{"formula": "SmRh (110) (Pm-3m) on a GaTe (20-1) (C2/m) substrate", "xc": "r2SCAN+rVV10", "remark": "this method failed a lab check: work of separation", "W_sep [J m⁻²]": 1.11}
{"formula": "Pm-3m PrMg(100) on Fm-3m RbBr(100)", "xc": "r2SCAN+rVV10", "remark": "this method failed a lab check: work of separation", "W_sep [J m⁻²]": 0.33}
{"formula": "Ca(111) on TaN-ended Ta2N(10−11) (ε-Fe2N structure)", "xc": "r2SCAN+rVV10", "W_sep [J m⁻²]": 2.00, "adhesion work (no more than twice the surface energy of the metal) [J m⁻²]": 1.12, "equilibrium wetting angle θ_eq [deg]": 0, "interfacial distance [angstrom]": 1.95}
{"formula": "Pt₂B (10-10) (P6₃/mmc) on a NdSF (001) (P4/nmm) substrate", "xc": "r2SCAN+rVV10", "remark": "this method failed a lab check: work of separation", "W_sep [J m⁻²]": 1.09}
{"formula": "TiN (100) (Fm-3m) on an Y₃Ge₄ (001) (Cmcm) substrate", "xc": "r2SCAN+rVV10", "W_sep [J m⁻²]": 1.20, "minimum interfacial distance [angstrom]": 2.43, "junction contact potential [eV]": -0.13}
{"formula": "AlInAs₂ (112) (P-4m2) [zincblende (110)] on a LaYO₃ (100) (Pnma) substrate", "xc": "r2SCAN+rVV10", "W_sep [J m⁻²]": 1.65, "minimum interfacial distance [angstrom]": 1.76, "interface dipole Δ [eV]": 1.36}
{"formula": "YSi₂ (11-20) (P6/mmm) on a PtTe₂ (0001) (P-3m1) substrate", "xc": "r2SCAN+rVV10", "W_sep [J m⁻²]": 0.74, "minimum interfacial distance [angstrom]": 3.03, "junction contact potential [eV]": -0.64}
{"formula": "ThNi₂ (10-10) (P6/mmm) on a PdAs₂ (111) (Pa-3) substrate", "xc": "r2SCAN+rVV10", "W_sep [J m⁻²]": 3.68, "minimum interfacial distance [angstrom]": 2.27, "junction contact potential [eV]": -0.32}
{"formula": "YPt₂ (100) (Fd-3m) on an AgAuF₄ (100) (I4/mcm) substrate", "xc": "r2SCAN+rVV10", "remark": "this method failed a lab check: work of separation", "W_sep [J m⁻²]": 2.98}
{"formula": "TaC (100) (Fm-3m) on a RbErS₂ (10-11) (R-3m) substrate", "xc": "r2SCAN+rVV10", "remark": "this method failed a lab check: work of separation", "W_sep [J m⁻²]": 0.42}
{"formula": "Cu₂SnTe₃ (010) (Imm2) on a MgGeAs₂ (100) (I-42d) substrate", "xc": "r2SCAN+rVV10", "remark": "this method failed a lab check: work of separation", "W_sep [J m⁻²]": 0.62}
{"formula": "Al₂O₃ (0001) (R-3c) on a PtF₄ (100) (Fdd2) substrate", "xc": "r2SCAN+rVV10", "W_sep [J m⁻²]": 0.94, "minimum interfacial distance [angstrom]": 1.81, "interface dipole Δ [eV]": -3.02}
{"formula": "CaSb₂O₆ (10-12) (P-31m) on a HfZrO₄ (001) (P2₁) [ferroelectric hafnia (100)] substrate", "xc": "r2SCAN+rVV10", "W_sep [J m⁻²]": 1.47, "minimum interfacial distance [angstrom]": 2.04, "interface dipole Δ [eV]": 0.36}
{"formula": "Mg (10-10) (P6₃/mmc) on a ZnSiN₂ (100) (Pna2₁) substrate", "xc": "r2SCAN+rVV10", "remark": "this method failed a lab check: work of separation", "W_sep [J m⁻²]": 2.12}
{"formula": "R3m GeTe(11-20) on F-43m ZnS(110)", "xc": "r2SCAN+rVV10", "W_sep [J m⁻²]": 0.27, "minimum interfacial distance [angstrom]": 2.65, "interface dipole Δ [eV]": -0.32}
{"formula": "Ir (100) (Fm-3m) on a MgO (100) (Fm-3m) substrate", "xc": "r2SCAN+rVV10", "remark": "this method failed a lab check: work of separation", "W_sep [J m⁻²]": 1.09}